Formula	Case	Theory	Remark	Result
methylated amorphous SiO2 (a model of SiOCH), with 2.8 Si-CH3 and 1.4 OH per nm²	tetrakis(dimethylamido)hafnium adsorbed on a full inhibitor layer of (dimethylamino)trimethylsilane (bound by SiMe3(NMe2) + H* → SiC3H9* + C2H7N; 0.7 per nm²), 1.45 nm² cell	transition-state theory on rev-vdW-DF2//r2SCAN+rVV10	not checked against measurements; one patch of a glass that a learned potential made; the slab may have a lower form; with estimated vibrations	Arrhenius activation energy of molecular desorption (250 °C) 0.66 eV; log10 of the rate constant of molecular desorption in s⁻¹ (150 °C) 11.3; log10 of the rate constant of molecular desorption in s⁻¹ (250 °C) 12.8
bare ruthenium(0001)	(tert-butylimido)tris(dimethylamido)tantalum adsorbed on a full inhibitor layer of aniline (bound by aniline → C6H6N* + ½ H2; 1.9 per nm²), less one molecule per cell,, 1.57 nm² supercell	transition-state theory on r2SCAN+rVV10	not checked against measurements; with estimated vibrations	Arrhenius activation energy of molecular desorption (250 °C) 3.16 eV; log10 of the prefactor of molecular desorption in s⁻¹ (250 °C) 23.6; log10 of the rate constant of molecular desorption in s⁻¹ (150 °C) -14.0; log10 of the rate constant of molecular desorption in s⁻¹ (250 °C) -6.8; log10 of the rate constant of molecular desorption in s⁻¹ (350 °C) -1.9
Cu2O(100) with 5.6 bridging OH/nm² (model of native copper oxide)	tricarbonyl(trimethylenemethane)ruthenium adsorbed on a full inhibitor layer of (dimethylamino)trimethylsilane (bound by SiMe3(NMe2) + H* → SiC3H9* + C2H7N; 2.8 per nm²), less one molecule per cell,, 1.43 nm² supercell	transition-state theory on r2SCAN+rVV10	not checked against measurements; with estimated vibrations	Arrhenius activation energy of molecular desorption (250 °C) 0.66 eV; log10 of the prefactor of molecular desorption in s⁻¹ (250 °C) 17.6; log10 of the rate constant of molecular desorption in s⁻¹ (150 °C) 9.7; log10 of the rate constant of molecular desorption in s⁻¹ (250 °C) 11.2; log10 of the rate constant of molecular desorption in s⁻¹ (350 °C) 12.2
bare Mo(110)	MoO2Cl2 adsorbed on a full inhibitor layer of chlorotrimethylsilane (bound by SiMe3Cl → SiC3H9* + Cl*; 2.0 per nm²), less one molecule per cell,, 1.54 nm² cell	transition-state theory on r2SCAN+rVV10	not checked against measurements; with estimated vibrations	Arrhenius activation energy of molecular desorption (400 °C) 5.35 eV; log10 of the prefactor of molecular desorption in s⁻¹ (400 °C) 18.2; log10 of the rate constant of molecular desorption in s⁻¹ (250 °C) -33.4; log10 of the rate constant of molecular desorption in s⁻¹ (400 °C) -21.9; log10 of the rate constant of molecular desorption in s⁻¹ (550 °C) -14.6
AlN(0001) with 3/4 ML NH2 and 1/4 ML NH3 on the top-layer Al atoms	trichloro(cyclopentadienyl)hafnium adsorbed, 1.00 nm² supercell	transition-state theory on ωB97M-V//r2SCAN+rVV10	not checked against measurements; the polar slab has an unscreened field	Arrhenius activation energy of molecular desorption (250 °C) 0.64 eV; log10 of the rate constant of molecular desorption in s⁻¹ (150 °C) 9.8; log10 of the rate constant of molecular desorption in s⁻¹ (250 °C) 11.3; log10 of the rate constant of molecular desorption in s⁻¹ (350 °C) 12.3; log10 of the rate constant of molecular desorption in s⁻¹ (450 °C) 13.0
a-TiO2 (4.1 OH/nm²)	HfCl4 adsorbed on a full inhibitor layer of acetic acid (bound by AcOH + OH* → C2H3O2* + H2O; 4.1 per nm²), less one molecule per cell,, 1.46 nm² supercell	transition-state theory on HSE06-D3(BJ)//r2SCAN+rVV10	not checked against measurements; one patch of a glass that a learned potential made; with estimated vibrations	Arrhenius activation energy of molecular desorption (250 °C) 1.36 eV; log10 of the rate constant of molecular desorption in s⁻¹ (150 °C) 1.1; log10 of the rate constant of molecular desorption in s⁻¹ (250 °C) 4.3; log10 of the rate constant of molecular desorption in s⁻¹ (350 °C) 6.3
bare tungsten(110)	bis(cyclopentadienyl)dihydridomolybdenum adsorbed on a full inhibitor layer of aniline (bound by aniline → C6H6N* + ½ H2; 2.0 per nm²), 1.48 nm² supercell	transition-state theory on optB88-vdW//r2SCAN+rVV10	not checked against measurements; with estimated vibrations	Arrhenius activation energy of molecular desorption (250 °C) 1.35 eV; log10 of the rate constant of molecular desorption in s⁻¹ (150 °C) 1.8; log10 of the rate constant of molecular desorption in s⁻¹ (250 °C) 4.9; log10 of the rate constant of molecular desorption in s⁻¹ (350 °C) 7.0
bare NiSi(010), in the setting Pnma, whose b is the shortest axis	aniline adsorbed, 1.13 nm² cell	transition-state theory on r2SCAN+rVV10	not checked against measurements; the slab has a lower form	Arrhenius activation energy of molecular desorption (250 °C) 2.25 eV; log10 of the prefactor of molecular desorption in s⁻¹ (250 °C) 20.1; log10 of the rate constant of molecular desorption in s⁻¹ (150 °C) -6.7; log10 of the rate constant of molecular desorption in s⁻¹ (250 °C) -1.5; log10 of the rate constant of molecular desorption in s⁻¹ (350 °C) 1.9; log10 of the rate constant of molecular desorption in s⁻¹ (450 °C) 4.4
a-HfO2 (6.7 OH/nm²)	butylphosphonic acid adsorbed, 1.19 nm² supercell	transition-state theory on r2SCAN+rVV10	not checked against measurements; one patch of a glass that a learned potential made	Arrhenius activation energy of molecular desorption (250 °C) 2.20 eV; log10 of the prefactor of molecular desorption in s⁻¹ (250 °C) 20.8; log10 of the rate constant of molecular desorption in s⁻¹ (150 °C) -5.4; log10 of the rate constant of molecular desorption in s⁻¹ (250 °C) -0.3; log10 of the rate constant of molecular desorption in s⁻¹ (350 °C) 3.0; log10 of the rate constant of molecular desorption in s⁻¹ (450 °C) 5.5
hydroxylated m-ZrO2(-111) with 4.5 bridging OH/nm²	bis(ethylcyclopentadienyl)ruthenium adsorbed on a full inhibitor layer of acetic acid (bound by AcOH + OH* → C2H3O2* + H2O; 4.5 per nm²), 1.33 nm² supercell	transition-state theory on optB88-vdW//r2SCAN+rVV10	not checked against measurements; with estimated vibrations	Arrhenius activation energy of molecular desorption (250 °C) 1.03 eV; log10 of the rate constant of molecular desorption in s⁻¹ (150 °C) 6.0; log10 of the rate constant of molecular desorption in s⁻¹ (250 °C) 8.4; log10 of the rate constant of molecular desorption in s⁻¹ (350 °C) 9.9
amorphous Si3N4 with 4.3 NH2 and 4.3 NH per 100 Å² of surface	HfCl4 adsorbed on a full inhibitor layer of dichlorodimethylsilane (bound by SiMe2Cl2 + H* → SiC2H6Cl* + HCl; 2.6 per nm²), 1.16 nm² supercell	transition-state theory on r2SCAN+rVV10	not checked against measurements; one patch of a glass that a learned potential made; the slab has a lower form; with estimated vibrations	Arrhenius activation energy of molecular desorption (250 °C) 0.70 eV; log10 of the prefactor of molecular desorption in s⁻¹ (250 °C) 19.5; log10 of the rate constant of molecular desorption in s⁻¹ (150 °C) 11.2; log10 of the rate constant of molecular desorption in s⁻¹ (250 °C) 12.8
a-Al2O3 (7.2 OH/nm²)	MoO2Cl2 adsorbed on a full inhibitor layer of acetic acid (bound by AcOH + OH* → C2H3O2* + H2O; 5.4 per nm²), less one molecule per cell,, 1.11 nm² supercell	transition-state theory on HSE06-D3(BJ)//r2SCAN+rVV10	not checked against measurements; one patch of a glass that a learned potential made; the reference layer relaxed to a lower form; the slab has a lower form; with estimated vibrations	Arrhenius activation energy of molecular desorption (400 °C) 1.22 eV; log10 of the rate constant of molecular desorption in s⁻¹ (250 °C) 6.0; log10 of the rate constant of molecular desorption in s⁻¹ (400 °C) 8.7; log10 of the rate constant of molecular desorption in s⁻¹ (550 °C) 10.3
W native oxide, modeled as a-WO3 with 4.1 OH/nm²	tricarbonyl(trimethylenemethane)ruthenium adsorbed on a full inhibitor layer of (dimethylamino)trimethylsilane (bound by SiMe3(NMe2) + H* → SiC3H9* + C2H7N; 2.7 per nm²), less one molecule per cell,, 1.46 nm² supercell	transition-state theory on rev-vdW-DF2//r2SCAN+rVV10	not checked against measurements; one patch of a glass that a learned potential made; with estimated vibrations	Arrhenius activation energy of molecular desorption (250 °C) 0.52 eV; log10 of the rate constant of molecular desorption in s⁻¹ (150 °C) 11.3; log10 of the rate constant of molecular desorption in s⁻¹ (250 °C) 12.5
bare cobalt(0001)	tetrakis(dimethylamido)hafnium adsorbed on a full inhibitor layer of aniline (bound by aniline → C6H6N* + ½ H2; 2.0 per nm²), 1.47 nm² supercell	transition-state theory on optB88-vdW//r2SCAN+rVV10	not checked against measurements; the inhibitors move aside, over an unknown barrier; with estimated vibrations	Arrhenius activation energy of molecular desorption (250 °C) 1.18 eV; log10 of the rate constant of molecular desorption in s⁻¹ (150 °C) 5.1; log10 of the rate constant of molecular desorption in s⁻¹ (250 °C) 7.8; log10 of the rate constant of molecular desorption in s⁻¹ (350 °C) 9.6
bare C54-TiSi2(001)	tetrakis(dimethylamido)hafnium adsorbed on a full inhibitor layer of acetic acid (bound by AcOH → C2H3O2* + H*; 3.2 per nm²), less one molecule per cell,, 1.57 nm² cell	transition-state theory on optB88-vdW//r2SCAN+rVV10	not checked against measurements; the slab has a lower form; with estimated vibrations	Arrhenius activation energy of molecular desorption (250 °C) 1.72 eV; log10 of the rate constant of molecular desorption in s⁻¹ (150 °C) 3.5; log10 of the rate constant of molecular desorption in s⁻¹ (250 °C) 7.5; log10 of the rate constant of molecular desorption in s⁻¹ (350 °C) 10.1
bare TiN(100)	pivalic acid adsorbed, 1.16 nm² cell	transition-state theory on rev-vdW-DF2//r2SCAN+rVV10	not checked against measurements	Arrhenius activation energy of molecular desorption (250 °C) 1.10 eV; log10 of the rate constant of molecular desorption in s⁻¹ (150 °C) 4.7; log10 of the rate constant of molecular desorption in s⁻¹ (250 °C) 7.2; log10 of the rate constant of molecular desorption in s⁻¹ (350 °C) 8.9; log10 of the rate constant of molecular desorption in s⁻¹ (450 °C) 10.1